Computed values

With r²SCAN, we obtain for BaAlAuGa2 [Imm2] an electron-phonon coupling constant λ of 0.515 and an electrons' mean free path at 300 K of 7.049 nm.
With r²SCAN, we obtain for BaInGe [C2/m] (remark: doubtful) an electron-phonon coupling constant λ of 0.137 and an electrons' mean free path at 300 K of 17.25 nm.
With r²SCAN, we obtain for ZnAlB4 [Immm] an electron-phonon coupling constant λ of 0.390 and an electrons' mean free path at 300 K of 24.56 nm.
Calculations on LaNi4Al [Cmmm] with r²SCAN yield an electron-phonon coupling constant λ of 0.184 and an electrons' mean free path at 300 K of 10.71 nm.
With PBEsol, we obtain for Zr6RhNi [Pm-3] (in the Nb6RhNi lattice) an electron-phonon coupling constant λ of 0.873 and an electrons' mean free path at 300 K of 2.115 nm.
Calculations on Sc2Ru3Al [Cmmm] with r²SCAN yield an electron-phonon coupling constant λ of 0.428 and an electrons' mean free path at 300 K of 6.893 nm.
As measured, Pt (Fm-3m) has an electron–phonon coupling constant of 0.6 (empirical, from tunnelling, Tc and specific heat). With r²SCAN, we obtain for face-centered cubic Pt an electron-phonon coupling constant λ of 0.679 and an electrons' mean free path at 300 K of 5.106 nm.
Calculations on AlPdNiIn [F-43m] with PBEsol (remark: doubtful: two programs disagree under PBEsol) yield an electron-phonon coupling constant λ of 0.634.
Calculations on C54 TiSi2 with PBEsol yield an electron-phonon coupling constant λ of 0.267 and an electrons' mean free path at 300 K of 12.53 nm.
With r²SCAN, we obtain for HfTaGe [Fmmm] an electron-phonon coupling constant λ of 0.403 and an electrons' mean free path at 300 K of 4.949 nm.
Calculations on Zn3Al [Pm-3m] with PBEsol yield an electron-phonon coupling constant λ of 0.491 and an electrons' mean free path at 300 K of 14.44 nm.
With r²SCAN, we obtain for TaTiB4 [Pmma] (2 + 2 superlattice) an electron-phonon coupling constant λ of 0.323 and an electrons' mean free path at 300 K of 15.72 nm.